Computed values

r2SCAN meta-GGA predicts that InSbO4 in Cmmm has an electrons per atom (filled shells, In 5s) of 0.5, a band centre from the valence band top (filled shells, In 5s) of -5.09 eV, an electrons per atom (filled shells, In 5p) of 0.7, a band centre from the valence band top (filled shells, In 5p) of -3.41 eV, an electrons per atom (filled shells, Sb 5s) of 0.7 and a band centre from the valence band top (filled shells, Sb 5s) of -8.13 eV.